{"compound": "Zr3Nb5Si8", "space_group": "Pm", "method": "mBEEF", "remark": "doubtful: it includes the strain energy of another functional's geometry", "energy of formation [eV/atom]": -0.64}
{"compound": "PtSiGe", "space_group": "Imma, #74", "method": "r2SCAN", "energy of formation [eV/atom]": -0.35}
{"compound": "Ge2TeSe6", "space_group": "P-31m, #162", "method": "BEEF-vdW", "energy of formation [eV/atom]": -0.05}
{"compound": "Cu2ZrTe3", "space_group": "Imm2, #44", "method": "r2SCAN", "energy of formation [eV/atom]": -0.39}
{"compound": "MnFeCo20Ni2", "space_group": "Amm2, #38", "method": "r2SCAN", "remark": "doubtful", "energy of formation [eV/atom]": 0.00}
{"compound": "Hf2CrSi2", "space_group": "C2/m, #12", "method": "PBEsol", "energy of formation [eV/atom]": -0.69}
{"compound": "HfZr2PdNi3Sb4", "space_group": "Pm, #6", "method": "LDA", "remark": "doubtful: it includes the strain energy of another functional's geometry", "energy of formation [eV/atom]": -0.51}
{"compound": "AlB2-type ScB2", "space_group": "P6/mmm", "method": "LDA", "energy of formation [eV/atom]": -0.92, "observed": "formation enthalpy = -307 kJ/mol (AlB2 type, solution calorimetry)"}